DFT results

[LDA] zirconium ditelluride, two-dimensional crystal: WF = 5.1 eV
[PBEsol] Ga2PBr, two-dimensional crystal: WF = 5.3 eV
[PBE] titanium diselenide, two-dimensional crystal, on the lattice of TiS2: WF = 5.2 eV
[PBE+D3(BJ)] CuSnO2, two-dimensional crystal (remark: doubtful): WF = 4.9 eV